DFT results

the reaction MoF6* → MoF5* + F* on Si-terminated Mo3Si(110) was studied in rev-vdW-DF2 (remark: the barrier may be too low, as DFT didn't follow the whole path), where its Mo-F distance in the transition state (breaking bond) equals 2.58 Å, its magnitude of the transition state's imaginary frequency (rigid slab) equals 42 cm-1, its net Bader charge on the adsorbate in the transition state equals -1.75 e and its zero-point correction to the forward barrier equals 0.03 eV. AlCl3 adsorbed on Al-terminated γ-TiAl(110) was studied in r2SCAN+rVV10//rev-vdW-DF2 (remark: the same calculation in rev-vdW-DF2 missed its lab check; the slab's lower magnetic state isn't used), where its adsorption energy (negative if bound) equals -2.12 eV and its formation energy (against Al(s), HCl(g) and H2(g)) equals -5.25 eV. One CO2 molecule in vitreous SiO2 (most stable location in one simulation box, center-to-nearest-atom distance in undisturbed glass: 2.98 Å, shortest O···O contact: 2.85 Å) was studied in r2SCAN on r2SCAN+rVV10 geometries (remark: not checked against measurements; a learned potential made the glass), where its solution energy (from the free gas, negative if bound) equals -0.12 eV. Sb_C in 4H-silicon carbide (polytype 4H, site C_h, q = +1, N_def = 1E20 cm^-3, carrier scattering excluded, direction-averaged) was studied in r2SCAN + T-matrix and Boltzmann transport (remark: this method missed its lab check on dopants that give free carriers), where its lattice thermal conductivity at 300 K (with only the defect's mass change) equals 156 W/(m K). Within CCSD(T)//ωB97X-D3(BJ), the gas-phase dissociative ionization e⁻ + Te(SiMe3)F → TeF + SiMe3⁺ + 2 e⁻ (remark: not checked against measurements) is found to have a thermochemical threshold energy at 0 K of 9.07 eV. C2H6 on the 2×1 reconstructed Ge(100) surface terminated by one H per dimer atom (molecular adsorption, coverage 0.78 nm⁻²) was studied in HSE06-D3//r2SCAN+rVV10 (remark: not checked against measurements), where its adsorption energy (negative if bound) equals -0.25 eV. Within detailed balance with unit sticking on rev-vdW-DF2, chd adsorbed on Si-terminated hexagonal MoSi2(10-11) (chd: 1,3-cyclohexadiene) (remark: this method missed its lab check on binding energies) is found to have a log10 of the desorption rate constant in s⁻¹ (200 °C) of 2.9, a log10 of the desorption rate constant in s⁻¹ (300 °C) of 5.5 and a log10 of the desorption rate constant in s⁻¹ (400 °C) of 7.3. a polar o-phase (Pca21) HfO2 (111) layer between two grounded V-terminated VN (111) contacts (6 cation layers thick, VN (NaCl structure) strained to the film's in-plane lattice, single-domain state, abrupt interfaces, polarization zero at cubic fluorite) was studied in LDA on r2SCAN+rVV10 geometries (remark: not checked against measurements; the electrode is strained by up to 7.3%; an electrode reconstructed), where its out-of-plane electric field in the film (negative if it opposes the polarization) equals 0.9 MV/cm. Within r2SCAN+rVV10, an F atom (in F3Si; bonded to Si; one of 2 alike) of reacted SiF4 (split into F3Si (on Ru) and F (on Al and Ru)) on bare, unpassivated (110) RuAl (areal coverage of 1.00 per square nanometer) (remark: other products may be lower) is found to have a bond length F-Si of 1.59 Å and a height above the adsorbate-free surface's top heavy atom of 3.3 Å. Si–N bond cleavage by H3PO4 at Si(OH)2-NH in the Si(OH)2NH(SiH2NH)2 ring (silicon nitride cluster model) in aqueous solution (associative attack at 1 molar etchant, with 3 more water molecules included explicitly) was studied in r2SCAN-D4/SMD//B3LYP-D4 (remark: this method missed its lab check; the change with temperature is unreliable; ωB97M-V's Si-N barriers are far below those from measured etch rates), where its log10 of the Eyring rate per bond in s⁻¹ (80 °C, 1 mol/L of etchant) equals 7.3 and its log10 of the Eyring rate per bond in s⁻¹ (160 °C, 1 mol/L of etchant) equals 6.3. 1-octanethiol adsorbed on pristine (100) surface of TiN (1.78 nm² surface unit cell) was studied in rev-vdW-DF2//r2SCAN+rVV10 (remark: not checked against measurements), where its molecular adsorption energy (negative if bound) equals -1.31 eV. Within r2SCAN+rVV10, the reaction O-H* + HfCl4 → O-HfCl3* + HCl at a full inhibitor layer of aniline (bound by aniline + OH* → C6H6N* + H2O; 4.3 per nm²), less one molecule per cell, on amorphous InGaZnO4 with 6.9 OH per nm² (1.16 nm² cell) (remark: not checked against measurements; one patch of a glass that a learned potential made; the slab has a lower form) is found to have a reaction energy (from the separated reactants to the separated products) of -0.30 eV. Within r2SCAN+rVV10, a bilayer of α-In2Se3-type In2S3 (fourfold side up) on α-In2Se3-type In2S3 (fourfold side down) with its upper layer shifted 5/12 of the cell's long diagonal from AbBcA AcBbA stacking (sites lettered from the bottom, anions in capitals, AbBcA BaCcB is at 1/3) (remark: not checked against measurements; a layer's own planes slip at some shifts, so it may keep its form only by symmetry) is found to have an energy relative to AbBcA BaCcB stacking of 11.16 meV per unit cell, an interlayer spacing between the facing atomic planes of 3.046 Å and an electrostatic potential step (vacuum above minus below) of 2.2 mV. gaseous CHFI2 (name: fluorodiiodomethane) was studied in ωB97X-D3(BJ), where its I-C-I angle equals 112 degrees. an adlayer of NbCp on Si-terminated NbSi2(10-12) (2.05 nm² cell) was studied in rev-vdW-DF2 (remark: the surface itself rearranges), where its work function (2.0 per nm²) equals 3.98 eV, its mean Bader charge per adsorbate (2.0 per nm²) equals 0.57 e, its work function (2.4 per nm²) equals 3.94 eV, its mean Bader charge per adsorbate (2.4 per nm²) equals 0.56 e, its work function (2.9 per nm²) equals 3.92 eV and its mean Bader charge per adsorbate (2.9 per nm²) equals 0.53 e. Within rev-vdW-DF2//r2SCAN+rVV10, the reaction O-H* + MoCl5 → O-MoCl4* + HCl at a full inhibitor layer of aniline (bound by aniline + OH* → C6H6N* + H2O; 2.7 per nm²) on amorphous TiO2 film surface with an areal OH density of 4.1/nm² (1.46 nm² surface unit cell) (remark: not checked against measurements; one patch of a glass that a learned potential made) is found to have a reaction energy (from the separated reactants to the separated products) of 0.03 eV.